Calculated properties

A neutral vacant Cu site (Va_{Cu}) in chalcopyrite copper gallium ditelluride (I-42d, no. 122) (32 atoms per supercell, pure elements as reference) was studied in PET-MAD-S 1.6+D3(BJ) (machine-learned potential), where its defect formation energy equals 0.16 eV.

A neutral Hf-on-Re antisite (Hf_{Re}) (next to 6 Hf and 6 Re) in hexagonal Hf9Re4O3 (P63/mmc, no. 194) (32 atoms per supercell, pure elements as reference) was studied in DFT-PBEsol, where its defect formation energy equals 0.33 eV.